InGa5N6 in R3, +1.6% biaxial strain in the (11-20) plane, other dimensions held by HSE06@PBE => computed band gap 2.05 eV
GeSi2N4 in Pm by DFT (LDA) => computed band gap 3.78 eV
Si2GeSn in P-4m2, (001) biaxial strain, ε = -2.4% by DFT-HSE06 => computed band gap 0.73 eV
Mg3In2GeO8 in Cm, on the lattice of Cd3In2GeO8 by DFT (LDA) => computed band gap 1.18 eV